First-principles data

| Formula | Space group | System | Method | Remark | Result |
|---|---|---|---|---|---|
| Sc$_{3}$Zr | P6$_{3}$/mmc | (0001)-oriented surface, 5.1 Å film | r2SCAN | - | density of states N(E) averaged over approximately E$_{F}$ ± 0.2 eV 1.732 states/eV per atom |
| AuMnZn$_{2}$ | I$\bar{4}$m2 | (100)-oriented surface, 8.0 Å film | PBEsol | - | density of states N(E) averaged over approximately E$_{F}$ ± 0.2 eV 0.542 states/eV per atom; spin polarization around the Fermi energy -37.51 %; maximum atom-resolved spin moment 3.941 μB |
| FeCo3Pd3 | Imm2 | - | r2SCAN | doubtful: it relaxed to a cell whose proportions differ from the given one's by over 8% | density of states N(E) averaged over approximately E$_{F}$ ± 0.2 eV 0.695 states/eV per atom; spin polarization around the Fermi energy -64.25 %; maximum atom-resolved spin moment 3.241 μB |
| Sc6Ru5Co | Immm | (001) surface, 20.0 Å film | HSE06 | - | density of states N(E) averaged over approximately E$_{F}$ ± 0.2 eV 0.494 states/eV per atom |
| Y4Zn3Al | R-3m | (10-10) surface, 7.2 Å film | PBEsol | - | density of states N(E) averaged over approximately E$_{F}$ ± 0.2 eV 1.060 states/eV per atom |
| Pd$_{4}$Ti$_{4}$Zn | I4/mmm | (001)-oriented surface, 3.8 Å film | PBEsol | - | density of states N(E) averaged over approximately E$_{F}$ ± 0.2 eV 1.367 states/eV per atom |
| Cu4Al | - | (110) film, about 12 Å thick ({210} on the underlying cubic axes), with Ir for the outermost Cu | HSE06 | - | density of states N(E) averaged over approximately E$_{F}$ ± 0.2 eV 0.346 states/eV per atom |
| SrPd5Bi2 | - | (001) film, about 12 Å thick (on the ordered crystal's own axes), with As for the outermost Bi | PBEsol | - | density of states N(E) averaged over approximately E$_{F}$ ± 0.2 eV 0.787 states/eV per atom |